First-principles data

1. manganese zinc germanide Mn₆ZnGe (space group P6̄m2): DFT-PBEsol formation energy per atom 0.04 eV atom⁻¹